zincblende copper(I) bromide, (111) biaxial strain, ε = +2% | PET-MAD-S 1.6 (machine-learned potential) | strain energy E_s 4.381 meV/atom | average in-plane normal stress (+ tensile, − compressive) 1.518 GPa
In2GeSiO7 (Cm, No. 8), under +3% shear between [100] and [010] | HSE06@PBE | calculated minimum vertical band gap 4.263 eV